Li3N in P6/mmm, neutral N vacancy, 32-atom cell
functional: DFT-LDA
remark: doubtful
total magnetization of the cell: 0.157 μB
largest local magnetic moment (spin contribution): 0.009 μB

cubic BAs in F$\bar{4}$3m, No. 216, (110) slab, 10.2 Å thin film
functional: DFT (PBE)
electron affinity (EA): 4.73 eV

Ga1 In1 Se3 in R32, No. 155, Al$_{\mathrm{Ga}}$ defect, substituted fraction x = 1/6
functional: DFT (PBEsol)
substitutional energy: -0.96 eV

Mo1 Se4 W1 in C2/m, No. 12, two-dimensional crystal, layer count 1
functional: rev-vdW-DF2
IP: 5.43 eV